First-principles data

the reaction MoO2I2* + Al* → MoO2I* + AlI* on the Mo(111) surface was studied in rev-vdW-DF2 (remark: the barrier may be far too high, as the path may not begin at the reactant's lowest pose), where its Mo–I distance in the transition state, breaking bond equals 4.19 angstrom, its forming I-Al bond distance at the TS equals 2.88 angstrom, its TS imaginary mode frequency with a frozen slab (absolute value) equals 28 cm⁻¹, its transition-state net Bader charge of the adsorbate equals -1.42 e and its ZPE(TS) − ZPE(reactant state) equals -0.02 eV.